DFT results

With PET-MAD-S 1.6 (machine-learned potential), we obtain for MgAg₆Al (P4/mmm, no. 123) a shear modulus (Hill average) of 22.96 GPa, a Young's modulus (Hill average) of 62.74 GPa, an elastic constant C11 of 129.8 GPa, an elastic constant C12 of 38.32 GPa, an elastic constant C13 of 69.05 GPa and an elastic constant C33 of 91.87 GPa.

With SevenNet-0 (machine-learned potential), we obtain for MgAl2GeN4 (I-42m) (+1.5% biaxial strain in the (100) plane) a volume of 11.5 Å³ per atom.

Calculations on NbW2Ir3 (P4/mmm) with GGA-PBEsol yield an elastic constant C33 of 567.1 GPa, an elastic constant C44 of 205.8 GPa, a Drude plasma energy (mean over directions) of 7.170 eV, a Drude plasma energy (in the basal plane) of 7.767 eV, a resistivity times mean free path, ρλ (mean over directions) of 7.300 10⁻¹⁶ Ω m² and a resistivity times mean free path, ρλ (in the basal plane) of 6.072 10⁻¹⁶ Ω m².

Calculations on TeAsCl (P3m1, no. 156) with RPA@r2SCAN yield a formation energy of -0.34 eV per atom.

Calculations on wurtzite GaAs (P63mc) (+4.5% shear strain between [0001] and [11-20]) with HSE yield a calculated smallest direct gap of 1.181 eV, an energy relative to the unstrained cell of 5.577 meV/atom and a shear stress of 1.727 GPa. In the lab, unstrained GaAs (F-43m) shows a band gap of 1.5 eV (0 K).

Calculations on aluminum monoxycarbide (R-3m, no. 166) (+3% biaxial strain in the (11-20) plane, other dimensions held) with vdW-DF yield an energy relative to the unstrained cell of 22.34 meV/atom and a mean in-plane stress, positive in tension of 10.49 GPa.

Calculations on HgTiO3 (R-3) with r²SCAN yield a volume of 12.4 Å³ per atom.

Calculations on HfSn2S6 (P-31m) with rVV10 yield a volume of 23.7 Å³ per atom.

Calculations on VB₃ (R-3m, no. 166) with r2SCAN+SOC yield a density of states within about 0.2 eV of the Fermi level of 0.342 states/eV per atom.

With PET-MAD-S 1.6 (machine-learned potential), we obtain for CaMg₂Al₆C₆ (P-31m, no. 162) a bulk modulus of 131 GPa.

Calculations on B4P3N (Imm2) (+3% biaxial strain in the (010) plane) with GW (G0W0@HSE06) yield a calculated smallest direct gap of 1.504 eV.

With rev-vdW-DF2, we obtain for hexagonal boron nitride (+4.5% shear strain between [0001] and [1-100]) an energy relative to the unstrained cell of 0.297 meV/atom and a shear stress of 0.243 GPa.

With HSE, we obtain for LuScAs₂O₈ (I-4m2, no. 119) a calculated band gap of 6.02 eV.

With GGA-PBEsol, we obtain for Sn5Ge2Pb3 (Imm2) a density of states within about 0.2 eV of the Fermi level of 0.203 states/eV per atom.

Calculations on SrIr₃B₂ (P6/mmm, no. 191) with r2SCAN+SOC yield a formation energy of -0.55 eV per atom.

With r²SCAN, we obtain for SnNi₃Ge₂ (P6/mmm, no. 191) a calculated band gap of 0.00 eV.